Calculated properties

[HSE06 ΔSCF on r²SCAN+rVV10 geometries] aminated m-HfO2(001) surface with bridging NH2 and bridging OH coverages of 3.8 and 3.8 nm⁻², respectively, surface Hf atom (bonded to 5 O and N, and to F of the adsorbate; 1.2 Å below the adsorbate-free surface's top heavy atom) beside intact adsorbed MoF6, coverage 0.95 per nm² (remark: its lab check passed, but had no case like this; the surface is metastable, as it has a lower form; its calibration, in a metal, may not carry over; at best metastable, as a reacted form is lower; less sure for a transition metal in a compound): BE(Hf 4f7/2) relative to E_vac of the surface prior to adsorption (single-line experimental calibration) = 20.66 eV